Simulation summary

Compound; Symmetry; System; Functional; Average surface stress (f_xx + f_yy)/2 (positive in tension) [N/m]
tetragonal ZnP2; -; (001) facet, Zn-terminated, with P beneath; r2SCAN; -0.2
Ti4CN3; P2/c; (010) facet, Ti2N2-terminated, with Ti2CN beneath; r2SCAN; 1.3